DFT results

crystal	symmetry	method	remark	computed Eg [eV]
orthorhombic CrNiF4	Cmmm, orthorhombic	LAK	not the ground state	0.00